Calculated properties

* Sc4V6C9 (Cm), no spin: DFT-r2SCAN density ρ 4.89 g/cm^3, energy of cohesion 6.51 eV atom⁻¹, total density of states (TDOS) at EF 0.30 per eV per atom
* rhombohedral silver chromium diselenide (AgCrSe2) (R3m, no. 160): DFT-r2SCAN density ρ 6.23 g/cm^3, energy above the lowest-energy combination of other phases -9 meV atom⁻¹, energy of cohesion 3.43 eV atom⁻¹
* thenardite-type cadmium orthosilicate: DFT-HSE06 calculated energy band gap 3.21 eV
* rhombohedral AsCu3SeTe3 (R3m, no. 160): DFT-r2SCAN density ρ 5.98 g/cm^3, energy above the lowest-energy combination of other phases 32 meV atom⁻¹, energy of cohesion 3.06 eV atom⁻¹, total density of states (TDOS) at EF 0.40 per eV per atom
* double perovskite Ca2GaO6Ta, (100) slab: DFT-r2SCAN γ_surf 1.41 J/m²
* Ca8MgCd3As4Te6 (P-3m1): DFT-HSE06 calculated band gap including spin-orbit coupling 1.61 eV
* hexagonal Cu2Ni3Y (P6/mmm, no. 191), (20-21) slab, spin polarisation off: DFT-r2SCAN γ_surf 1.90 J/m²
* tetragonal C2NiSc (P4/nmm, no. 129), (110) slab: the study of adsorption in HSE06+D4 (starting from r²SCAN's structures) HSE06+D4 adsorption energy of hydrogen -0.83 eV, HSE06-D4 adsorption energy of CO -2.04 eV, hydrogen adsorption energy minus CO adsorption energy from HSE06 with the D4 dispersion correction 1.20 eV
* hexagonal Ca3OSi (P6_3/mmc, no. 194): r²SCAN+rVV10 formation energy per atom -1.40 eV atom⁻¹
* monoclinic Ge2Zr5 (C2/c, no. 15), (20-1) slab: DFT-r2SCAN work function φ 3.83 eV
* BaVO3 (P1): r²SCAN+U net spin moment 0.00 μ_B/atom
* alpha-ThSi2-type LaSi2 (I41/amd), (103) surface: DFT-r2SCAN γ_surf 0.84 J/m²
* monoclinic GaPaSe4 (C2/m, no. 12): DFT-r2SCAN density ρ 5.57 g/cm^3, energy above the lowest-energy combination of other phases 55 meV atom⁻¹, energy of cohesion 4.33 eV atom⁻¹
* HgBe2Te3 (Imm2): r²SCAN+rVV10 net spin moment 0.00 μ_B/atom
* monoclinic GeO6Si2 (C2/c, no. 15): DFT-r2SCAN formation energy per atom -2.59 eV atom⁻¹
* triclinic B8Br2IIr6Pt2 (P-1, no. 2), (001) slab: DFT-PBEsol work function φ 5.36 eV